Simulation summary

Within DFT-HSE06, P incorporated on the Se sublattice (PSe) (next to 3 Cu and 1 Hf) in Cu2HfSe2Te (P-1) (sublattice concentration 1/8) (remark: doubtful: it includes the strain energy of another functional's geometry) is found to have a substitution energy of 2.00 eV.
Mg incorporated on the In sublattice (MgIn) (6-fold site) in Pt2In3 (P-3m1) (sublattice concentration 1/18) was studied in DFT-r2SCAN (remark: doubtful), where its substitution energy equals -0.77 eV.
Zn incorporated on the Pt sublattice (ZnPt) in Ti6PtSn (Pm-3) (sublattice concentration 1/4) was studied in rev-vdW-DF2 (remark: doubtful: it includes the strain energy of another functional's geometry), where its substitution energy equals 2.02 eV.
Within DFT-PBEsol, Mo substituting for Al (site 1 of 3) in TiAl2 (Cmmm) (1 in 24) is found to have a substitution energy of 0.69 eV.
Ta incorporated on the Zr sublattice (TaZr) in FeB-type zirconium monogermanide (sublattice concentration 1/16) was studied in r²SCAN+SOC (remark: doubtful: it includes the strain energy of another functional's geometry), where its substitution energy equals 1.72 eV.
Within PET-MAD-S 1.6 (machine-learned potential), Ti incorporated on the Zr sublattice (TiZr) in HfZrB4 (P6/mmm) (sublattice concentration 1/4) is found to have a substitution energy of 0.19 eV.
Within DFT-PBEsol, Cd substituting for Mg in MgPtPdAu (Pmmm) (1 in 8) is found to have a substitution energy of 1.17 eV.
Within r²SCAN+D3(BJ), Br incorporated on the Te sublattice (BrTe) (6-fold site) in As2Te3 (arsenic tritelluride) (P-1) (sublattice concentration 1/21) is found to have a substitution energy of -0.56 eV.
Within DFT-PBEsol, Ru incorporated on the Ir sublattice (RuIr) in Ir2CoGa4 (R-3m) (sublattice concentration 1/8) is found to have a substitution energy of 0.61 eV.
N incorporated on the P sublattice (NP) (site 4 of 4) in In3Al3P4As2 (P3m1) (sublattice concentration 1/12) was studied in DFT-r2SCAN, where its substitution energy equals 0.46 eV.
Within DFT-r2SCAN, Bi incorporated on the Nb sublattice (BiNb) in Ca5NbN4F2 (Amm2) (sublattice concentration 1/4) is found to have a substitution energy of 5.28 eV.
Bi incorporated on the Mo sublattice (BiMo) in MoAl5 (P6322) (sublattice concentration 1/8) was studied in DFT-PBEsol, where its substitution energy equals 4.41 eV.
Se incorporated on the P sublattice (SeP) (next to 1 B) in Al2BP2As (P3m1) (sublattice concentration 1/18) was studied in MS-PBEl (remark: doubtful: it includes the strain energy of another functional's geometry), where its substitution energy equals 1.14 eV.
Hg incorporated on the Zn sublattice (HgZn) (site 2 of 2) in Sr4Pd5Zn3 (P-6m2) (sublattice concentration 1/9) was studied in r²SCAN+SOC (remark: doubtful: it includes the strain energy of another functional's geometry), where its substitution energy equals -0.28 eV.
Se incorporated on the Te sublattice (SeTe) (next to 1 Cd and 3 Zn) in Cd2Zn2S3Te (P3m1) (sublattice concentration 1/6) was studied in vdW-DF (remark: doubtful: it includes the strain energy of another functional's geometry), where its substitution energy equals -0.75 eV.
Within r²SCAN+SOC, Sn incorporated on the Sc sublattice (SnSc) in rock salt scandium monosulfide (sublattice concentration 1/16) is found to have a substitution energy of 4.72 eV.
Within r²SCAN+rVV10, Ag substituting for Ni in MgNi2Sb (Fm-3m) (1 in 16) is found to have a substitution energy of 1.04 eV.
As incorporated on the Se sublattice (AsSe) (next to 1 Nb and 2 Zr) in a sheet of Zr2NbSe6 (sublattice concentration 1/18) was studied in DFT-HSE06 (remark: doubtful: it includes the strain energy of another functional's geometry), where its substitution energy equals 1.26 eV.
Within DFT-HSE06, Mg incorporated on the Sc sublattice (MgSc) in ScRhAu2 (P4/mmm) (sublattice concentration 1/8) is found to have a substitution energy of 1.10 eV.
Within r²SCAN+D3(BJ), Sb incorporated on the Pt sublattice (SbPt) in 1T-platinum diselenide (P-3m1) (sublattice concentration 1/9) is found to have a substitution energy of 0.92 eV.
Within MACE-MPA-0 (machine-learned potential), Mo incorporated on the Ru sublattice (MoRu) in RuPd7 (Fm-3m) (sublattice concentration 1/4) is found to have a substitution energy of -0.82 eV.
As incorporated on the Sn sublattice (AsSn) in CaCuSn (Pnma) (sublattice concentration 1/8) was studied in DFT-HSE06, where its substitution energy equals -0.88 eV.
Pt incorporated on the Cu sublattice (PtCu) (site 1 of 3) in Ca4Cu3Al (Pmm2) (sublattice concentration 1/12) was studied in PET-OMAD-S (machine-learned potential), where its substitution energy equals -1.80 eV.
Within DFT-r2SCAN, Sn incorporated on the Ga sublattice (SnGa) in Ti2Ga (I4/mmm) (sublattice concentration 1/9) is found to have a substitution energy of 0.41 eV.